First-principles data

Q: What does HSE06 with spin–orbit coupling give for hexagonal Al2AuAgO4 (space group P-6m2)?
A: The intrinsic Seebeck coefficient along the a axis at 900 K is 505 μV/K and the Seebeck coefficient along c at zero doping and T = 900 K is -869 μV/K.

Task: estimate the r²SCAN result for tetragonal UCs2O4 (space group I4/mmm).
Answer: frequency ω of the strongest infrared-active mode 385 cm-1, intensity of the strongest IR band 3507 km/mol, sum of infrared (IR) band intensities 6556 km/mol and highest infrared-active longitudinal optical mode frequency 757 cm-1